Computed values

| Crystal | System | Functional | Remark | Atomic layer deposition window, upper temperature (scanned 50–400 °C) [°C] |
|---|---|---|---|---|
| rhodium thermal ALD on the Rh(111) surface by alternating RhF6 and HCOOH pulses | doses: 10 Pa for 2 s then 100 Pa for 10 s, with 5 s purges | a mean-field microkinetic model on optB88-vdW//rev-vdW-DF2 (worse than guessing on published processes) | this model missed its lab check; saturation is unsure, as dense layers rebuild the surface; the window has gaps | 400 |